{"compound": "bare m-HfO2(001) surface", "system": "ordered monolayer of the phosphonic acid C6H7O3P (R-PO(OH)2 → RPO3H* + H*, R = phenyl, H* on a surface anion), Γ = 2.53 molecules nm⁻², 2/cell", "method": "rev-vdW-DF2", "remark": "this kind of calculation missed its lab check; protons moved, so the layer isn't quite the equation's product; includes a rearrangement of the surface", "coating thickness t (highest atom of the surface before coating to highest atom of the monolayer, H ignored) [angstrom]": 5.3}
{"compound": "polar orthorhombic (Pca21) Hf0.5Zr0.5O2 with Nd on 12.5% of the cation sites and compensating vacancies on 3.12% of the O sites", "system": "stress-free, one quasi-random Hf14Zr14Nd4O62 cell", "method": "r²SCAN+rVV10", "ECN(O)": 3.3, "mean bond length at O sites [angstrom]": 2.147}
{"compound": "gas-phase dissociative ionization e⁻ + TeCl(NEtMe) → TeCl + NEtMe⁺ (rearranged) + 2 e⁻", "method": "PBE0-D3(BJ)//ωB97X-D3(BJ)", "remark": "not checked against measurements", "reaction threshold energy from thermochemistry at 0 K [eV]": 7.17}
{"compound": "amorphous form of Ga2O3", "system": "O atom (bonded to 4 Ga; 2.63 Å from the defect) at interstitial H (charge -1; as H on metal; nearest metals Ga at 1.6 Å, Ga at 2.4 Å, Ga at 2.6 Å, Ga at 2.9 Å and Ga at 2.9 Å)", "method": "LAK on r²SCAN geometries", "remark": "such values missed their lab check; a learned potential made the glass; the structure isn't a minimum in HSE06; usually not the lowest form at this charge; the sign means little, as η is near 1", "¹⁷O quadrupole coupling C_Q (eQV_zz/h) [MHz]": -2.81}
{"compound": "amorphous oxide with a metal composition of In:Ga:Zn = 1:3:2", "system": "O atom (neighbours Ga at 1.91 Å (which has 5 O), Zn at 1.94 Å (4 O), Zn at 2.07 Å (4 O), Zn at 2.22 Å (4 O); 3.93 Å from the defect) at an O vacancy (charge 0; the missing O was bonded to 3 In and 1 Ga; nearest metals Ga at 1.7 Å, In at 2.2 Å, In at 2.5 Å, In at 2.6 Å and Zn at 3.1 Å)", "method": "r2SCAN", "remark": "not checked against measurements; a learned potential made the glass; with the core hole its sign may differ", "initial-state O 1s binding energy relative to the average for oxygen in the defect-free film [eV]": 0.33, "initial-state O 1s core-level binding energy shift relative to the same atom in the defect-free structure [eV]": 0.52}
{"compound": "anti-CdI2-type Ta2C", "method": "r²SCAN+rVV10//rev-vdW-DF2", "remark": "not checked against measurements", "E_form [eV/atom]": -0.71, "expt.": "formation enthalpy = -197.6 kJ/mol (α, hexagonal, 298 K)"}
{"compound": "amorphous SiO2 with 4.1 OH per nm²", "system": "reaction Ru(tmm)(CO)3 → Ru(tmm)(CO)2* + CO (Ru(tmm)(CO)3 = tricarbonyl(trimethylenemethane)ruthenium) at a full inhibitor layer of pivalic acid (bound by tBuCOOH + OH* → C5H9O2* + H2O; 2.8 per nm²), less one molecule per cell,, 1.45 nm² cell", "method": "rev-vdW-DF2//r²SCAN+rVV10", "remark": "not checked against measurements; one patch of a glass that a learned potential made; the slab has a lower form", "transition-state level, with the zero of energy at the separated reactants [eV]": 1.31, "activation energy Ea referenced to the adsorbed state [eV]": 1.95, "change in transition-state energy due to the inhibitor (inhibited − uninhibited, most favorable site on each) [eV]": 0.22, "reaction energy to the adsorbed products, relative to the separated reactants [eV]": 0.91, "overall reaction energy, separated reactants to separated products [eV]": 1.21}
{"compound": "zinc-blende GaAs", "space_group": "F-43m", "system": "interstitial Fe, neutral, 2 unpaired electrons, 1e20 defects/cm³", "method": "PBEsol (partly with r²SCAN force constants) + T-matrix and Boltzmann transport", "remark": "the same calculation in r2SCAN missed its lab check; leaves out scattering by the defect's spin or reorientation", "lattice contribution to thermal conductivity at 300 K including boundary scattering with Lb = 20 nm [W/m-K]": 4.83, "lattice contribution to thermal conductivity at 300 K including boundary scattering with Lb = 100 nm [W/m-K]": 9.01, "lattice contribution to thermal conductivity at 300 K including boundary scattering with Lb = 1000 nm [W/m-K]": 15.1}
{"compound": "neutral Cd atom interacting with a neutral Pt atom in vacuum", "system": "unrestricted formalism, lowest electronic state obtained", "method": "scalar-relativistic r²SCAN", "spin-squared expectation value ⟨S²⟩ at 0.9 Å": 0.00, "spin-squared expectation value ⟨S²⟩ at 1 Å": 0.14, "spin-squared expectation value ⟨S²⟩ at 1.1 Å": 0.96, "spin-squared expectation value ⟨S²⟩ at 1.2 Å": 0.00, "spin-squared expectation value ⟨S²⟩ at 1.3 Å": 0.00, "spin-squared expectation value ⟨S²⟩ at 1.4 Å": 0.00}
{"compound": "gas-phase dissociation SiH2(SMe2)⁻ (in loosely held pieces) → SiH2⁻ + Me2S", "method": "ωB97M-V//ωB97X-D3(BJ)", "remark": "not checked against measurements", "fragmentation energy at 0 K [eV]": 0.28}
{"compound": "charge-compensated Al/Ti co-doped polar orthorhombic HfO2 (Pca2_1) with Al on 6.25% and Ti on 3.12% of cation sites and vacancies on 1.56% of O sites", "system": "zero pressure, single Hf29Al2TiO63 SQS realization, lowest switching path found with all atoms free to move independently, 32 f.u.", "method": "HSE06 on r²SCAN+rVV10 geometries", "remark": "the saddle is unconfirmed", "computed E_gap (at the transition state) [eV]": 4.93}
{"compound": "polar orthorhombic (Pca21) ZrO2 with Ni on 6.25% of the cation sites and compensating vacancies on 3.12% of the O sites", "system": "stress-free, one quasi-random Zr30Ni2O62 cell, single domain, axis 1 the long one and 3 along the polarization as counted from fluorite", "method": "r²SCAN+rVV10", "remark": "not checked against measurements", "elastic stiffness C11 [GPa]": 321, "elastic stiffness C22 [GPa]": 371, "elastic stiffness C33 [GPa]": 374, "elastic stiffness C23 [GPa]": 132, "elastic stiffness C13 [GPa]": 101, "elastic stiffness C12 [GPa]": 136}
{"compound": "C6H6 adsorbed on N/Ti-terminated TiN(100)", "method": "rev-vdW-DF2", "vibrational zero-point energy change accompanying adsorption [eV]": 0.01, "adsorbate net charge from Bader charge analysis [e]": -0.05, "ΔΦ_ads at an area of 1.07 nm² per adsorbate [eV]": -0.24, "harmonic ν_max of the adsorbate [cm⁻¹]": 3092}
{"compound": "reaction NiCl* + H* → Ni* + HCl* on Ni-terminated δ-Ni2Si(100) (axes b < a < c)", "method": "rev-vdW-DF2", "remark": "this method missed its lab check; the saddle is mainly another motion than the bond's breaking", "activation energy Ea (reference: reactants adsorbed separately) [eV]": 1.29}
{"compound": "aqueous cleavage of the Si-H bond of Si(SiH3)(CH3)(OH)-H (a cluster model of silicon with carbon) by water", "system": "3 additional explicit water molecules, pure water, associative pathway, not the lowest one found", "method": "PBE0-D3(BJ)/SMD//B3LYP-D4", "remark": "this method missed its lab check", "ΔG‡ at 25 °C (maximum rise in G from the reactants or any prior minimum) [kJ/mol]": 111.9}
{"compound": "amorphous form of InGaZnO4", "system": "Zn atom (bonded to 5 O; 3.22 Å from the defect) at interstitial H (charge -1; as a hydroxyl; nearest metals Ga at 2.3 Å, Ga at 2.4 Å, Ga at 2.7 Å, Zn at 2.7 Å and Zn at 2.7 Å)", "method": "LAK on r²SCAN geometries", "remark": "such values missed their lab check; a learned potential made the glass; the structure isn't a minimum in HSE06; it may ionize in a larger cell; metals trap two of the electrons, and in HSE06 such forms are almost never as stable as charge +1; includes a lasting rearrangement of the glass", "⁶⁷Zn quadrupole coupling constant (C_Q) [MHz]": 14.7}
{"compound": "wurtzite Al0.67Sc0.33N with La on 16.7% of the cation sites", "system": "(0001) film at -1% biaxial strain, one quasi-random Al24Sc16La8N48 cell", "method": "r2SCAN", "remark": "not checked against measurements", "ε11^S (static, ⊥ c)": 13.56, "static dielectric constant along c at fixed strain": 16.43}
{"compound": "zinc-blende InP", "space_group": "F-43m", "system": "C on P's site, in its lowest form at each charge", "method": "DD-r²SCAN", "isotropic elastic dipole in charge state -1 with the Fermi level at the VBM (positive for lattice expansion) [eV]": -9.8}
{"compound": "bare tungsten(110)", "system": "reaction HfCpCl3 → C5H4Cl3Hf* + H* (by C-H scission; HfCpCl3 = trichloro(cyclopentadienyl)hafnium) at a full inhibitor layer of aniline (bound by aniline → C6H6N* + ½ H2; 2.0 per nm²), 1.48 nm² surface unit cell", "method": "r²SCAN+rVV10", "atoms-in-molecules (AIM) charge of the reacting W atom at the transition state [e]": 0.24, "atoms-in-molecules (AIM) charge of the reacting C atom at the transition state [e]": -0.46, "atoms-in-molecules (AIM) charge of the reacting H atom at the transition state [e]": -0.10}
{"compound": "reaction [InCl5(H2O)]²⁻ + Cl⁻ ⇌ [InCl6]³⁻ + H2O in aqueous solution", "method": "ωB97M-V/SMD//B3LYP-D4 with no outer waters", "remark": "this method missed its lab check; the method's mean absolute error on like measurements is 8.1 log units", "log₁₀ K_bind (25 °C)": -1.2, "standard Gibbs free energy of reaction at 25 °C [kJ/mol]": 6.8}
{"compound": "extra Sb atom in FSG dielectric (SiOF) (7% F)", "system": "charge +3, Fermi level at the gap centre, ⟨lowest-energy site⟩ averaged over the simulation cells", "method": "DD-PBE0 on r²SCAN geometries", "remark": "not checked against measurements; the glass is a bond-switching model", "insertion energy relative to an isolated Sb atom [eV]": 4.06}
{"compound": "Zn/Ge co-substituted wurtzite AlN with cation-site fractions of 12.5% Zn and 12.5% Ge", "system": "zero stress, one Al36Zn6Ge6N48 special quasirandom structure (SQS)", "method": "PBEsol", "remark": "not checked against measurements", "lattice constant a [angstrom]": 3.131, "c-axis length [angstrom]": 5.048}
{"compound": "alpha-Al2O3", "space_group": "R-3c, rhombohedral", "system": "Ir at an interstitial site (Ir_i), N↑ − N↓ equivalent to 0 μB at q = -1 and 1 μB at q = -2", "method": "r²SCAN + one-dimensional multiphonon theory with HSE06 coupling", "remark": "the same atoms are lower as another defect; one vibration describes it poorly; such values missed their lab check badly, and real capture can be far faster", "σn (direct multiphonon, 300 K, q = -1) [cm²]": 7.9e-24}
{"compound": "gas-phase reaction CH3CHCCCH2 → CH3CCCCH + H2", "method": "ωB97M(2)//PBE0-D3(BJ)", "remark": "the same calculation in ωB97M-V missed its lab check on main-group barriers", "enthalpy of activation at 298 K for a single step [kJ/mol]": 335.9}
{"compound": "atomic C overlayer on the Si-terminated (112) plane of MoSi2 with tetragonal crystal structure", "system": "1.24 nm² surface supercell", "method": "RPBE//rev-vdW-DF2", "remark": "not checked against measurements; the surface itself rearranges; may be far too high, as forms that rebuild the surface were set aside", "E_f per adsorbate at 7.3 nm⁻² (average, referenced to CH4(g) and H2(g)) [eV]": 2.67, "E_f per adsorbate at 8.9 nm⁻² (average, referenced to CH4(g) and H2(g)) [eV]": 2.72}
{"compound": "ZrCuGe", "space_group": "Pnma, orthorhombic", "system": "at the r2SCAN equilibrium geometry, lattice constants ordered b < a < c", "method": "r²SCAN + Boltzmann transport with a constant relaxation time", "remark": "this method missed its lab check on Hall coefficients for a constant mean free path", "295 K ordinary Hall coeff. (low field, B along a, − for electrons, + for holes) [×10⁻¹⁰ m³/C]": 4.34, "ordinary Hall coefficient R0 at 295 K in a weak field parallel to b (negative for electron-like carriers) [×10⁻¹⁰ m³/C]": 3.51, "low-field ordinary Hall coeff. (295 K, B ∥ c, n-type negative) [×10⁻¹⁰ m³/C]": 2.98, "orientationally averaged weak-field ordinary Hall coefficient at 295 K [×10⁻¹⁰ m³/C]": 3.61}
{"compound": "perovskite-type BaTiO3 in which zirconium replaces 4 of the titanium atoms in 8 formula units", "system": "one quasi-random cell, stress-free, space group Cc, pseudocubic axes a ≤ b ≤ c, single domain at 0 K and fixed strain", "method": "r²SCAN+rVV10 with PBEsol's Born charges and ε∞", "remark": "this method missed its lab check; the cell is polar, so this may be a frozen ferroelectric's response", "orientationally averaged static dielectric constant": 69.6, "static κ along the a axis": 64.2, "total (electronic + ionic) dielectric constant along b": 72.4, "static dielectric constant along c": 72.4}
{"compound": "GaN(10-10) with 1 ML of NH2 on Ga and 1 ML of H on N (1 ML = one per top-layer atom of that element)", "system": "surface N atom (bonded to H and 3 Ga; donating an H bond to N; 1.8 Å below the surface's top heavy atom; one of 6 alike)", "method": "r²SCAN ΔSCF on r²SCAN+rVV10 geometries", "remark": "its lab check passed, but had no case like this", "N 1s core ionization energy (vacuum-level reference, calibrated using one measured peak) [eV]": 401.97, "N 1s CLS relative to the substrate component [eV]": 0.90, "N 1s CLS in the initial-state approximation, relative to the substrate peak [eV]": 0.29, "final-state (screening) contribution to the N 1s binding energy shift from the substrate line [eV]": 0.61}
{"compound": "bare β-Si3N4(0001)", "system": "surface Si atom (bonded to 3 N, and to O of the adsorbate; 0.3 Å below the adsorbate-free surface's top heavy atom) beside intact adsorbed acetylacetone (enol), coverage 0.67 per nm²", "method": "PBEsol ΔSCF on r²SCAN+rVV10 geometries", "remark": "its lab check passed, but had no case like this; the surface is metastable, as it has a lower form; at best metastable, as a reacted form is lower", "Si 2p3/2 core-electron binding energy (CEBE) from the adsorbate-free substrate's vacuum level on a scale anchored to one measured line [eV]": 107.80, "Si 2p3/2 CLS relative to the substrate component [eV]": 1.07}
{"compound": "bond-breaking step SiH4* → SiH3* + hydrogen adatom on molybdenum (110) with a preadsorbed (CH3)3CN density of 1.7 nm⁻²", "system": "1.75 nm² surface supercell", "method": "rev-vdW-DF2", "remark": "not checked against measurements; an adsorbed state may be short-lived; it may split as it lands", "ΔE_rxn (species adsorbed separately) [eV]": -0.38}
{"compound": "a-GaZnO (Ga:Zn = 1:1)", "system": "O atom (neighbours Ga at 1.84 Å (which has 3 O), Ga at 1.98 Å (5 O), Zn at 1.98 Å (4 O); 2.78 Å from the defect) at an O vacancy holding one H (charge 0; as H on metal; the missing O was bonded to 2 Ga and 1 Zn; nearest metals Ga at 1.6 Å, Ga at 2.0 Å, Zn at 2.2 Å, Ga at 3.3 Å and Ga at 3.5 Å)", "method": "r2SCAN", "remark": "not checked against measurements; a learned potential made the glass; it may ionize in a larger cell; this form is never the stable one in HSE06", "¹⁷O isotropic hyperfine coupling constant [MHz]": -74.0, "smallest-magnitude principal value of the ¹⁷O hyperfine tensor [MHz]": -62.0, "principal ¹⁷O HFCC (middle in magnitude) [MHz]": -63.0, "largest-magnitude ¹⁷O A-tensor principal component [MHz]": -99.0}
{"compound": "conversion of the ring species cyclo[C(CH3)CH2CH2CH2CH2]* to cyclo[C(CH3)CH2CH2CH2CH]* with release of H* onto Ru(0001)", "method": "rev-vdW-DF2", "remark": "not checked against measurements", "ΔE_rxn (species adsorbed separately) [eV]": -0.75}